Calculated properties

Q: What does revPBE give for a sheet of MoTiSe4 (on the lattice of HfTiSe4)?
A: The electron work function is 5.13 eV.

Task: estimate the DFT (PBE) result for an isolated sheet of HfPbTe2Se2 (fixed HfSnTe2Se2 cell) (remark: doubtful).
Answer: electron work function 5.29 eV

Q: What does DFT (PBEsol) give for an isolated sheet of Zr2TaNbS4Se4 (remark: doubtful)?
A: The electron work function is 5.27 eV.

Task: estimate the DFT (PBEsol) result for a sheet of TiSSe.
Answer: electron work function 5.61 eV